Within r2SCAN meta-GGA, YRhPdAu (Pmmm) is found to have an average interband ε₂ between 800 and 2500 nm of 15.
La₄GeAs₂Te (P2/m) was studied in r2SCAN+rVV10, where its dip position in the reflection spectrum equals 580 nm and its dip reflectivity R_dip equals 31 %.
Within r2SCAN+rVV10, NiPdS4 (C2/c) is found to have a plasma energy of 0.59 eV, a Fermi-surface rms average of v_F of 1.94 ×10⁵ m/s, an electrical resistivity times electron MFP of 287 ×10⁻¹⁶ Ω m², a lowest Drude plasma frequency of 0.41 eV, a maximum plasma frequency of 0.77 eV and a resistivity scaling figure of merit ρλ for the best axis of 182 ×10⁻¹⁶ Ω m².
Within r2SCAN meta-GGA, Zr₈VSn₂ (Immm) is found to have an abs(m_spin) on V (SOC) of 1.51 Bohr magnetons and a spin contribution to the total magnetic moment with SOC of 0.74 μB per formula unit.
CsRbGeO₂Se (C2/m) was studied in r2SCAN+rVV10, where its shortest Ge–O distance equals 1.72 angstrom, its shortest Ge–Se distance equals 2.30 angstrom, its shortest Rb–O distance equals 2.81 angstrom and its shortest Cs–O distance equals 3.07 angstrom.
Within r2SCAN+rVV10, UOBr₃ (P4₂/mnm) is found to have a mean net atomic charge of U from Bader analysis of 2.53 e, a mean net atomic charge of O from Bader analysis of -1.08 e and a mean net atomic charge of Br from Bader analysis of -0.49 e.
Within r2SCAN+rVV10, Ba₂Mg₂P₃ (C2/m) is found to have a G of 34.6 GPa, a Young's modulus (Y) of 84.7 GPa, a lateral contraction ratio ν of 0.22, a volumetric mass density of 3.74 g cm⁻³, a bulk modulus under hydrostatic loading of 51.0 GPa and an A^U of 0.12.
Within r2SCAN+U shifted to the HSE06 gap, Na3LiMo2O6 (P-1) is found to have a static index of refraction (electronic only) of 2.06, a high-frequency dielectric constant of 4.26, a 589 nm refractive index of 2.19, a birefringence in the long-wavelength limit of 0.232, a Δn at 589 nm of 0.396 and an E_onset (direct absorption, α = 1/μm) of 2.16 eV.
Ca₂Cu₄Zn₃Al (P-4m2) was studied in r2SCAN meta-GGA, where its avg. Bader vol. (Ca) equals 13.9 Å3, its avg. Bader vol. (Cu) equals 19.6 Å3, its avg. Bader vol. (Zn) equals 18.1 Å3 and its avg. Bader vol. (Al) equals 12.7 Å3.
Ag₃OsBr₉ (Cc) was studied in r2SCAN+rVV10, where its Ag 4d contribution to N(E_F) in states per eV per Ag atom equals 0.37, its Os 5d contribution to N(E_F) in states per eV per Os atom equals 0.56 and its Br 4p contribution to N(E_F) in states per eV per Br atom equals 0.35.
BeIn₂Po₄ (I-4) was studied in r2SCAN+rVV10, where its electron DOS effective mass equals 0.069 m_e, its 300 K effective density of conduction-band states N_C equals 4.6e+17 cm^-3, its energy offset of the second conduction band from the first equals 0.45 eV, its hole eff. mass equals 0.38 m_e, its density-of-states mass m_d* for holes equals 0.98 m_e and its N_v at 300 K equals 2.5e+19 cm^-3.
Within r2SCAN meta-GGA, Cu₂ZnAsS₄ (I-42m) is found to have a cell volume per atom of 19.3 Å³ per atom.
Within r2SCAN meta-GGA, BaIr₆Al₁₂ (R-3m) is found to have a Ba 5d contribution to N(E_F) in states per eV per Ba atom of 0.30, an Ir 5d contribution to N(E_F) in states per eV per Ir atom of 0.24 and an Al 3p contribution to N(E_F) in states per eV per Al atom of 0.23.
Ag4Au5Ga (P-1) was studied in r2SCAN meta-GGA, where its calculated band gap including spin-orbit coupling equals 0.00 eV.
Within r2SCAN+rVV10, YC (C2/m) is found to have an Y 4d PDOS per atom integrated over occupied states of 1.9, an occupied Y 4d band center relative to the Fermi level of -2.48 eV, a C 2p PDOS per atom integrated over occupied states of 3.2 and an occupied C 2p band center relative to the Fermi level of -5.03 eV.
Within r2SCAN+rVV10, C₄H₁₈Cl₂CuN₁₀O₂ (P-1) is found to have an energy above the convex hull of 53 meV per atom, an energy of cohesion of 4.06 eV atom⁻¹ and a volumetric mass density of 1.85 g cm⁻³.
Within r2SCAN meta-GGA, Ca2Zn3Al (Cm) is found to have a shortest Zn–Al distance of 2.61 angstrom, a d_NN(Zn–Zn) of 2.61 angstrom and a shortest Ca–Zn distance of 3.07 angstrom.
Er3CrS6 (Pnnm) was studied in r2SCAN meta-GGA, where its E_form equals -2.06 eV atom⁻¹.
CaBiFe₂O₆ (R3) was studied in r2SCAN+U, where its elastic stiffness C11 equals 273 GPa, its elastic stiffness C12 equals 135 GPa, its elastic stiffness C13 equals 85.5 GPa, its elastic stiffness C33 equals 173 GPa, its elastic stiffness C44 equals 63.9 GPa and its elastic stiffness C14 equals 9.3 GPa.
Ba2HfIrO6 (R-3m) was studied in r2SCAN meta-GGA, where its magnetization equals 0.081 T and its spin polarization P at the Fermi energy equals -100 %.
Zn7Ga5 (C2/m) was studied in r2SCAN meta-GGA, where its hyperbolic spectral bandwidth Δ(ħω) equals 0.00 eV and its average interband ε₂ between 800 and 2500 nm equals 86.
Sr₂Mg₃Au₂ (C2/m) was studied in r2SCAN meta-GGA, where its real part of the relative permittivity at 633 nm equals -11 and its imaginary permittivity ε″ at 633 nm equals 14.
LiAlCr₄Te₈ (F-43m) was studied in r2SCAN+rVV10, where its cell volume per atom equals 26.6 Å³ per atom.
Tl3MnO6 (R-3) was studied in r2SCAN meta-GGA, where its magnetization equals 0.065 T and its spin polarization P at the Fermi energy equals 72 %.